At the HSE06 level, the (001) facet of BiLaO4 in C2/c (slab thickness = 4.1 Å) shows a surface formation energy of 0.64 J/m2.
At the r2SCAN+D3(BJ)+SOC level, the (110) surface of Hf2NbAg in P4/mmm (4.8 Å film) (remark: doubtful: it includes the strain energy of another functional's geometry) shows a surface formation energy of 2.16 J/m2.
According to r2SCAN+D4, the (010) facet of Cd2Rb2OSe2 in C2/m (slab thickness = 8.5 Å) (remark: doubtful: it includes the strain energy of another functional's geometry) has a surface formation energy of 0.50 J/m2.
According to HSE06, the (001) facet of AlAuS2 in C2/c (slab thickness = 5.8 Å) has a surface formation energy of 0.22 J/m2.
According to r2SCAN+D3(BJ), the (110) surface of ScPdAuZn in F-43m (13.5 Å film) has a surface formation energy of 1.58 J/m2.
At the r²SCAN level, the (110) facet of Rh2CrTe4 in C2/m (slab thickness = 3.8 Å) (remark: doubtful) shows a surface formation energy of 0.56 J/m2.
At the PBEsol level, the (001) facet of AlCoTi in Cmcm (slab thickness = 10.0 Å) shows a surface formation energy of 2.18 J/m2.
According to LDA, the (111) facet of CrV in Fd-3m (slab thickness = 13.3 Å) (remark: doubtful: it includes the strain energy of another functional's geometry) has a surface formation energy of 3.60 J/m2.
According to BLYP, the (10-10) surface of Ti6BP2 in P-62m (22.6 Å film) (remark: doubtful: it includes the strain energy of another functional's geometry) has a surface formation energy of 1.84 J/m2.
According to MACE-MPA-0 (machine-learned potential), the (100) facet of Mo2NbTa in Cmm2 (slab thickness = 9.5 Å) has a surface formation energy of 2.97 J/m2.
According to r²SCAN, the (11-20) facet of Al4PAsSb2 in P3m1 (slab thickness = 4.1 Å) has a surface formation energy of 0.53 J/m2.
At the HSE12+SOC level, the (110) facet of FeHfScMg in P4mm (slab thickness = 10.8 Å) (remark: doubtful: it includes the strain energy of another functional's geometry) shows a surface formation energy of 1.52 J/m2.
According to PBEsol, the (11-20) facet of BiCoRbCl6 in P312 (slab thickness = 13.4 Å) (remark: doubtful: the cell isn't fully relaxed) has a surface formation energy of 0.12 J/m2.
At the LDA level, the (100) facet of Zr2N2O in I4/mmm (slab thickness = 10.0 Å) (remark: doubtful: it includes the strain energy of another functional's geometry) shows a surface formation energy of 1.23 J/m2.
According to r²SCAN, the (10-10) facet of TaTi5 in P-62m (slab thickness = 17.4 Å) (remark: doubtful: it includes the strain energy of another functional's geometry) has a surface formation energy of 1.92 J/m2.
At the HISS level, the (100) facet of CdSr2Sb2 in Cmc21 (slab thickness = 9.5 Å) (remark: doubtful: it includes the strain energy of another functional's geometry) shows a surface formation energy of 0.75 J/m2.
According to PET-OMat-S (machine-learned potential), the (0001) surface of VCo3 in R-3m (19.9 Å film) has a surface formation energy of 2.48 J/m2.
According to SevenNet-l3i5 (machine-learned potential), the (11-20) facet of Ti2HfC2 in R-3m (slab thickness = 9.4 Å) has a surface formation energy of 2.63 J/m2.
According to r2SCAN+SOC, the (100) facet of Rh3BSn in I4/mcm (slab thickness = 8.6 Å) (remark: doubtful: it includes the strain energy of another functional's geometry) has a surface formation energy of 1.70 J/m2.
According to r²SCAN, the (10-10) facet of Sn2Al3RuY3 in P-62m (slab thickness = 6.2 Å) has a surface formation energy of 1.17 J/m2.
According to MACE-MPA-0+D3(BJ) (machine-learned potential), the (001) facet of Ga2CdGeO6 in C2/c (slab thickness = 7.9 Å) has a surface formation energy of 1.29 J/m2.
According to r²SCAN, the (100) facet of caesium lead triiodide in Cmcm (slab thickness = 9.4 Å) has a surface formation energy of 0.15 J/m2.
At the r2SCAN+rVV10+SOC level, the (100) surface of MgZn2WN4 in I-42m (4.7 Å film) (remark: doubtful: it includes the strain energy of another functional's geometry) shows a surface formation energy of 2.42 J/m2.
According to LDA, the (110) facet of V2Ti2HfN5 in I4/mmm (slab thickness = 8.5 Å) (remark: doubtful: it includes the strain energy of another functional's geometry) has a surface formation energy of 1.68 J/m2.
According to WC, the (101) facet of NiRu4Hf5 in P4/mmm (slab thickness = 12.5 Å) (remark: doubtful: it includes the strain energy of another functional's geometry) has a surface formation energy of 3.00 J/m2.
According to HSE06, the (110) facet of Ag2BaSb2 in P4/nmm (slab thickness = 7.2 Å) (remark: doubtful: it includes the strain energy of another functional's geometry) has a surface formation energy of 0.59 J/m2.
At the PBEsol level, the (110) facet of Zn3La2Ba in P4/mmm (slab thickness = 8.0 Å) shows a surface formation energy of 0.74 J/m2.
At the MACE-MPA-0 (machine-learned potential) level, the (11-20) facet of Al5Ni in P-3m1 (slab thickness = 5.6 Å) shows a surface formation energy of 1.08 J/m2.
At the r2SCAN+SOC level, the (110) surface of Pd8Te in I4/mmm (11.7 Å film) (remark: doubtful: it includes the strain energy of another functional's geometry) shows a surface formation energy of 1.70 J/m2.
At the r2SCAN+D3(BJ) level, the (100) facet of Sn2InMg7 in I4/mmm (slab thickness = 7.2 Å) shows a surface formation energy of 0.79 J/m2.
At the PBEsol level, the (110) facet of Sn2Au3Sb2 in C2/m (slab thickness = 12.1 Å) shows a surface formation energy of 0.65 J/m2.
According to r2SCAN+D3(BJ), the (100) facet of tetraberyllium boride in P4/nmm (slab thickness = 5.0 Å) has a surface formation energy of 2.56 J/m2.